First-principles data

Hf3C2N (space group P-3m1), neutral N vacancy, 54-atom cell, from the pure elements by optB88-vdW (remark: doubtful: it includes the strain energy of another functional's geometry) → E_form 3.93 eV
Ti4NiAgAl6 (space group Imm2), neutral Al vacancy defect (site 3 of 6), 24-atom cell, from the pure elements by LDA (remark: doubtful: it includes the strain energy of another functional's geometry) → E_form 2.50 eV
TiPtSi (space group P63mc), neutral Ti on the Si site, 36-atom cell, from the pure elements by r²SCAN+SOC → E_form 1.99 eV
Ca3MnNiO6 (space group R-3c), neutral Mn-on-Ni antisite, 44-atom cell, from the pure elements by GGA-PBEsol (remark: not the ground state) → E_form -1.30 eV
antiperovskite La3InN (space group Pm-3m), neutral La vacancy defect, 40-atom cell, from the pure elements by r²SCAN (remark: doubtful) → E_form 2.08 eV
barium dioxide (space group Cmce), neutral O vacancy defect (site 2 of 2), 24-atom cell, O-rich by HSE (remark: doubtful: it includes the strain energy of another functional's geometry) → E_form 0.92 eV
Hf2Zr2CN3 (space group R-3m), neutral Hf vacancy defect, 32-atom cell, from the pure elements by r²SCAN (remark: doubtful) → E_form 2.34 eV
Pb3S2Se (space group P4/mmm), neutral Pb vacancy (next to 6 S), 24-atom cell, from the pure elements by LDA (remark: doubtful: it includes the strain energy of another functional's geometry) → E_form 2.96 eV
Ta2AlC (space group R3m), neutral C vacancy defect, 28-atom cell, from the pure elements by mBEEF (remark: doubtful: it includes the strain energy of another functional's geometry) → E_form 2.18 eV
In2PSb (space group P-3m1), neutral In-on-P antisite (site 2 of 2), 36-atom cell, from the pure elements by r²SCAN+SOC (remark: doubtful) → E_form 0.71 eV
RuIrPd (space group P3m1), neutral Ir vacancy defect (site 1 of 2), 54-atom cell, from the pure elements by optPBE-vdW (remark: doubtful: it includes the strain energy of another functional's geometry) → E_form 1.73 eV
Ca2Pd3Ga (space group R-3m), neutral Pd vacancy defect, 24-atom cell, from the pure elements by GGA-PBEsol → E_form 2.11 eV